Task: estimate the GW (G0W0@PBEsol) result for Li<sub>3</sub>N (P6/mmm) (-1% uniaxial strain parallel to [0001]).
Answer: calculated smallest direct gap 2.147 eV